Within PBEsol, MgSr$_5$(10$\bar{1}$0) in R32, no. 155 (8.1 Å thick) is found to have a surface energy γ of 0.38 J m⁻².

Mo$_4$WSi$_3$(101) in I4/mcm, no. 140 (6.6 Å thick) was studied in HSE06 (remark: doubtful: it includes the strain energy of another functional's geometry), where its surface energy γ equals 2.56 J m⁻².

Within PET-MAD-S 1.6 (machine-learned potential), SnCuPd$_4$(100) in C2/m, no. 12 (9.0 Å thick) is found to have a surface energy γ of 1.30 J m⁻².

Within MACE-MPA-0 (machine-learned potential), Pt$_7$MnGe$_2$(100) in I4/mmm, no. 139 (3.9 Å thick) is found to have a surface energy γ of 1.57 J m⁻².

Within HSE06, the (0001) surface of TiW3 in R-3m (4.6 Å film) (remark: doubtful: it includes the strain energy of another functional's geometry) is found to have a surface energy γ of 3.61 J m⁻².

Within optB88-vdW, Sn$_2$HfSc$_3$C$_2$(11$\bar{2}$0) in P3m1, no. 156 (6.7 Å thick) (remark: doubtful: it includes the strain energy of another functional's geometry) is found to have a surface energy γ of 1.86 J m⁻².

Within r2SCAN, Al$_4$CoRh$_2$Ir(11$\bar{2}$0) in R$\bar{3}$m, no. 166 (4.2 Å thick) is found to have a surface energy γ of 2.17 J m⁻².

Within PBEsol, Zn$_4$HgSeTe$_4$(010) in Cm, no. 8 (6.4 Å thick) is found to have a surface energy γ of 0.31 J m⁻².

Within HSE06, orthorhombic CoSe$_2$(010) in Pnnm, no. 58 (17.2 Å thick) (remark: doubtful: it includes the strain energy of another functional's geometry) is found to have a surface energy γ of 0.29 J m⁻².

Within r2SCAN, Al$_4$GaAsSb$_4$(100) in Imm2, no. 44 (4.3 Å thick) is found to have a surface energy γ of 0.53 J m⁻².

NiHf$_2$GeSi(010) in C2/m, no. 12 (3.9 Å thick) was studied in HSE06 (remark: doubtful: it includes the strain energy of another functional's geometry), where its surface energy γ equals 2.26 J m⁻².

Within HSE06, Bi$_3$SeS$_3$(010) in P2$_1$/m, no. 11 (9.6 Å thick) (remark: doubtful: it includes the strain energy of another functional's geometry) is found to have a surface energy γ of 0.15 J m⁻².